| compound | symmetry | case | method | formation energy [eV] |
|---|---|---|---|---|
| ordered W0.75Mo0.25S1.5Te0.5 | P-6m2, hexagonal | neutral Mo_Te, 36-atom supercell, referenced to the pure elements | rev-vdW-DF2 | 2.70 |